Computed values

- reaction Al(MeCp)I* → Al(MeCp)* + I* on Al-terminated D023-ZrAl3(110): rev-vdW-DF2 (remark: this method puts whole depositions too far uphill) surface reaction energy ΔE, each adsorbate in its own cell -0.15 eV
- non-crystalline InGaZnO4, reaction Ga-O + CH3OH → Ga-OCH3 + H-O of one molecule with one Ga-O bond, local environment of one typical 2.01 Å bond: 5 O around the attacked Ga, 2 Ga and 2 Zn around the departing O, with angles of 89°, 106° and 126° to the bond at the latter: r2SCAN on r2SCAN+rVV10 geometries (remark: the same calculation in r2SCAN+rVV10 missed its lab check on reaction energies; a learned potential made the glass; other bonds change too; the search is unsure in glasses with a metal; the molecule falls apart with no barrier; includes a lasting rearrangement of the glass) energy of the product minus that of the free molecule plus the empty glass 1.87 eV
- reaction SiH2I2* → SiHI2* + H* on Si-terminated IrSi(011) (axes b < a < c) precovered with 7.6 Si per nm², 1.57 nm² of surface per periodic cell: r2SCAN+rVV10//rev-vdW-DF2 (remark: not checked against measurements) surface reaction energy ΔE, each adsorbate in its own cell -2.65 eV
- (111)-oriented germanium in which every top surface atom carries one F atom, etch step H(g) → H (on the site's neighbour Ge), with the surface's Ge-Ge parted (the first reaction of H• near the Ge-Ge back bond of (*Ge)2GeF2; once the site has reacted with 1 F2), computational cell spanning 1.25 nm² in the surface plane: RPBE//r2SCAN+rVV10 (remark: not checked against measurements; an adsorbed atom starts beneath the surface) energy change on forming the product from the separated reactants -1.50 eV